Computed values

formula & symmetry & theory & formation energy from the elements [eV atom⁻¹] \\
\hline
CsRbSc$_4$Hf$_6$N$_{12}$ & P2/m, monoclinic & DFT-r2SCAN & -1.82 \\
Pd$_3$Sn$_2$Ge & Pnma, orthorhombic & DFT-r2SCAN & -0.45 \\
Y$_3$SiO$_5$N & Cmc2$_1$, orthorhombic & DFT-r2SCAN & -3.35 \\
Au$_2$Ta$_{12}$N$_{11}$ & P6$_3$/mmc, hexagonal & DFT-r2SCAN & -1.17 \\
stannite CuZn$_2$InS$_4$ & I$\bar{4}$2m, tetragonal & DFT-HSE06 & -0.80 \\
Mo$_4$SeS$_7$ & P6$_3$mc, hexagonal & DFT-r2SCAN & -0.95 \\
K5Ba3Bi4Hf4O24 & P-42m & DFT-r2SCAN & -2.36 \\
W$_2$O$_3$(BO$_3$)$_2$ & R$\bar{3}$c, rhombohedral & DFT-r2SCAN & -2.32 \\